Calculated properties

F on S's site beside a vacancy of S in the same plane in free-standing monolayer 2H-MoS2; rev-vdW-DF2 (remark: a lower bound, as the guest's own compounds aren't counted; not checked against measurements); E$_f$ (q = 0, Mo-rich, μ_F from F$_2$ gas): -0.54 eV; E$_f$ (q = 0, S-rich, μ_F from F$_2$ gas): 2.14 eV